DFT results

[r2SCAN] Ti5Si3 [P6_3/mcm], Li diffusion by exchange with a vacancy, on Ti's site, paired with a vacancy of Ti, rich limits set by the pure elements or spontaneous vacancies, ignoring other compounds (remark: this method missed its lab check; diffusion in real samples may be far faster): activation energy of diffusion with equilibrium vacancies (Ti-rich) = 5.35 eV, activation energy of diffusion with equilibrium vacancies (Si-rich) = 4.04 eV
[PBEsol] low-cristobalite SiO2(101) (single-silanol coverage: 4.9 nm⁻²), band of the antisymmetric C-H stretch of CH3 bonded to N (the 2nd highest in wavenumber of 3 such; one mode per cell) at the reacting site after the step O-H* + Mo(NtBu)2(NMe2)2 → O-Mo(NtBu)2(NMe2)* + HNMe2, 1.6 nm² cell (remark: the product may have lower forms): mean length of the stretching bonds = 1.103 Å
[r2SCAN with HSE06 band edges] α-AlF3 [R-3c], interstitial Ta, in the growth that favours it most, with chemical potentials relative to the elements of 0 eV for Ta (remark: a lower state may be missing; not checked against measurements): formation energy with Fermi level at valence band top (charge +1) = 1.38 eV, formation energy with Fermi level at valence band top (charge 0) = 9.62 eV, formation energy with Fermi level at valence band top (charge -1) = 18.89 eV, formation energy with Fermi level at valence band top (charge -2) = 28.17 eV
[HISS] monoclinic ZrO2, Os(Zr) defect, net spin 1 μB at charge -3 and 0 μB at charge -4, in a metastable form at charge -3 (remark: one charge is never the lowest (negative U); the host also self-traps holes; such values missed their lab check): emission width at 0 K (hole capture at charge -4) = 0.53 eV
[PBE0-D3(BJ)//ωB97X-D3(BJ)] gas-phase ion-pair formation e⁻ + PH2(tBu) → PH(tBu)⁺ (rearranged) + H⁻ + e⁻ (remark: not checked against measurements): thermochemical threshold energy at 0 K = 9.39 eV
[HSE06 (relaxed in HSE06)] substitutional chlorine impurity (Cl_O) in amorphous In-Ga-Zn-O of composition In:Ga:Zn = 2:3:1, at an O site originally bonded to Ga at 1.84 Å, Ga at 1.85 Å, In at 2.16 Å (remark: a learned potential made the glass; not checked against measurements; one site in one model; the ion has left its site, so it's more like an interstitial near a neutral vacancy): transition level below conduction band (+1/-1) = -0.31 eV
[r2SCAN+rVV10] bare Ru(0001) surface, reaction Ru(tmm)(CO)3 → C7H5O3Ru* + H* (by C-H scission; Ru(tmm)(CO)3 = tricarbonyl(trimethylenemethane)ruthenium) at a full inhibitor layer of HCOOH (bound by HCOOH → CHO2* + ½ H2; 7.6 per nm²), 1.57 nm² cell (remark: an unconfirmed saddle; the inhibitors move aside, over an unknown barrier): Bader charge of the reacting C atom at the transition state = -0.23 e, Bader charge of the reacting H atom at the transition state = -0.04 e
[harmonic transition-state theory on RPBE//rev-vdW-DF2] reaction Sc(CH3CH(CH2)CH3)Cp2* + H* → ScCp2* + CH3CH(CH3)CH3* on Al/Sc-terminated Al3Sc(111): log10 of the backward rate constant in s⁻¹ (300 °C, per site at unit coverages) = -4.7
[r2SCAN-D4//ωB97X-D3(BJ)] gas-phase dissociative electron attachment e⁻ + Ta(NtBu)(NH2) → Ta(NH2)⁻ + NtBu (remark: not checked against measurements): thermochemical threshold energy at 0 K = 5.54 eV
[rev-vdW-DF2] *MoO2F2 → *MoO2F + *F on Mo(110) predosed with hydrogen to 10.7 atoms nm⁻², 1.12 nm² cell (remark: this method missed its lab check on clean surfaces' barriers): activation barrier from the adsorbed reactant = 0.44 eV, energy of the transition state relative to the gas-phase reactant = -3.13 eV, energy of the transition state less that on the clean surface, both relative to the gas = 0.47 eV
[harmonic transition-state theory on RPBE//rev-vdW-DF2] CFO(ads) → CF(ads) + O(ads) on the W(110) surface: log10 of the forward rate constant in s⁻¹ (200 °C) = 10.6, log10 of the forward rate constant in s⁻¹ (300 °C) = 11.0, log10 of the forward rate constant in s⁻¹ (400 °C) = 11.4, log10 of the backward rate constant in s⁻¹ (300 °C, per site at unit coverages) = -4.3
[ωB97M-V//PBE0-D3(BJ)] gas-phase reaction CdMe2 + H2O → CdMe(OH) + CH4 (remark: not checked against measurements): reaction enthalpy at 298 K = -42.9 kJ/mol, Gibbs energy of reaction at 298 K and 1 bar = -45 kJ/mol, Gibbs energy of reaction at 500 K and 1 bar = -46 kJ/mol, Gibbs energy of reaction at 700 K and 1 bar = -47 kJ/mol
[PBEsol] Si(111), with one H on each top Si atom, band of the rock of CH3 bonded to Si (mixed with the antisymmetric Si-C stretch of CH3 bonded to Si; the 2nd highest in wavenumber of 3 such; 2 modes per cell) at the reacting site after the step Si-H* + SiMe3(NMe2) → Si-SiMe3* + HNMe2, 1.2 nm² cell (remark: not checked against measurements; the product may have lower forms; rough, from few k-points): infrared intensity (per cell, summed over both in-plane directions) = 9.1 km/mol
[HISS] baddeleyite-type HfO2, Pd(Hf) defect, net spin 2 μB at charge +2 and 1 μB at charge +1 (remark: the host also self-traps holes; such barriers missed their lab check, and real ones can be far lower): classical capture barrier from the configuration-coordinate curves (hole capture at charge +1) = 0.03 eV, Marcus capture barrier (hole capture at charge +1) = 0.03 eV
[HSE06] self-trapped holes (a peroxide at charge +2) in amorphous In-Ga-Zn oxide (In:Ga:Zn = 1:4:1), mean over sites at the top of the valence band (remark: a learned potential made the glass; not checked against measurements, and a related check on crystals missed): transition level below conduction band (+2/0) = 2.05 eV, transition level above valence band (+2/0) = 0.89 eV
[LAK on r2SCAN geometries] a-InGaZnO (In:Ga:Zn = 3:1:1), O atom (bonded to 1 In, 1 Ga and 2 Zn at 1.87 to 2.31 Å), defect-free, quenched sample 3 (remark: such values missed their lab check; a learned potential made the glass): quadrupole coupling C_Q of ¹⁷O = 3.25 MHz
[r2SCAN] amorphous-phase InGaZnO4, O atom (neighbours Zn at 1.87 Å (which has 4 O), Zn at 1.90 Å (3 O), In at 2.04 Å (6 O); 3.32 Å from the defect) at an O vacancy (charge +1; the missing O was bonded to 2 In and 2 Zn; nearest metals Zn at 1.9 Å, In at 2.1 Å, In at 2.4 Å, Ga at 3.0 Å and Zn at 3.4 Å) (remark: not checked against measurements; a learned potential made the glass; it may ionize in a larger cell; this form is never the stable one in HSE06): isotropic ¹⁷O hyperfine coupling = -51.4 MHz, principal ¹⁷O hyperfine value (smallest in size) = -43.5 MHz, principal ¹⁷O hyperfine value (middle in size) = -43.7 MHz, principal ¹⁷O hyperfine value (largest in size) = -67.0 MHz
[HSE06] Sc,Ta-codoped polar orthorhombic HfO2 (Pca2₁) with 3.12% Sc and 3.12% Ta on the cation sites, stress-free, one quasi-random Hf30ScTaO64 cell (remark: not checked against measurements): calculated band gap (counting any defect levels) = 5.41 eV
[LDA] Zn/Ti co-substituted wurtzite GaN with cation-site fractions of 16.7% Zn and 16.7% Ti, stress-free, one quasi-random Ga32Zn8Ti8N48 cell, lowest unconstrained path found for polarization reversal in 48 formula units (remark: not checked against measurements): switching barrier = 104.4 meV per formula unit
[scalar-relativistic Hartree-Fock] an isolated pair of neutral Ne and In atoms, lowest electronic state found, head-on collision, by centre-of-mass energy (remark: not checked against measurements): distance of closest approach (at 1000 eV) = 0.496 Å, distance of closest approach (at 3000 eV) = 0.3261 Å
[PBEsol ΔSCF on r2SCAN+rVV10 geometries] hydroxylated α-Al2O3(0001) surface with 15.3 bridging OH groups per nm², Cl atom (no bond to the surface; accepting 3 H bonds from O) of reacted HCl (split into Cl (with no bond to the surface) and H (on O)), coverage 0.73 per nm² (remark: not checked against measurements; other products may be lower): core-level Cl 2p3/2 binding-energy shift (relative to Cl bonded to H in gaseous HCl) = -5.44 eV
[HSE06+D3(BJ)//r2SCAN+rVV10] one adsorbed Au atom on the bare (10-10) surface of GaN, unreacted with the surface (remark: the same calculation in r2SCAN+rVV10 missed its lab check): binding energy against the free atom (positive if bound) = 2.00 eV
[CCSD(T)//PBE0-D3(BJ)] gas-phase reaction HfH2 → HfH + H (remark: not checked against measurements; spin-orbit coupling is treated only roughly): bond dissociation enthalpy at 298 K = 296.3 kJ/mol
[ωB97M-V//ωB97X-D3(BJ)] gas-phase dissociation TaCl5(SMe2)⁻ → TaCl4(SMe2) + Cl⁻ (remark: not checked against measurements): dissociation energy at 0 K = 2.42 eV